{"compound": "hydroxylated α-Al₂O₃(0001) (15.3 bridging OH/nm²)", "system": "C atom (in a molecule with no bond to the surface; bonded to 2 C; one of 2 alike) of intact adsorbed 3-hexyne, coverage = 0.73/nm2", "method": "PBEsol ΔSCF on r2SCAN+rVV10 geometries", "core-level C 1s binding energy (from the vacuum level of the adsorbate-free surface, calibrated to one measured line) [eV]": 289.21}
{"compound": "bare (0001)-oriented ruthenium surface", "system": "C atom (bonded to 2 H, N and C; C-N 1.45 Å, C-C 1.53 Å) of intact adsorbed Zr(NEtMe)4, coverage = 0.63/nm2", "method": "PBEsol ΔSCF on r2SCAN+rVV10 geometries", "remark": "its lab check passed, but had no case like this; the hole is probably overscreened in this small cell; a charge-transfer final state, so the main line may lie higher", "core-level C 1s binding energy (from the Fermi level, calibrated to one measured line) [eV]": 286.04}
{"compound": "hydroxylated wurtzite ZnO(0001) surface with 5.6 OH per nm² in bridge sites", "system": "C atom (in C6H15InN; bonded to 3 H and In) of the adsorbed product of the step O-H* + InMe2(dmp) → O-InMe(dmp)* + CH4 (dmp = 3-dimethylaminopropyl), coverage = 0.92/nm2", "method": "HSE06 ΔSCF on r2SCAN+rVV10 geometries", "remark": "its lab check passed, but had no case like this; the slab has an unscreened polarization field; the slab's own field lowers the top's lines by roughly 0.2 eV against the substrate's; the product may have lower forms", "core-level C 1s binding energy (from the vacuum level of the adsorbate-free surface, calibrated to one measured line) [eV]": 287.27}
{"compound": "bare (110)-oriented molybdenum surface", "system": "C atom (bonded to 3 H and O) of intact adsorbed Hf(MeCp)2Me(OMe), coverage = 0.65/nm2", "method": "r2SCAN ΔSCF on r2SCAN+rVV10 geometries", "remark": "its lab check passed, but had no case like this; partly dissociated, with a bond stretched by over 18%; at best metastable, as a reacted form is lower", "core-level C 1s binding energy (from the Fermi level, calibrated to one measured line) [eV]": 286.50}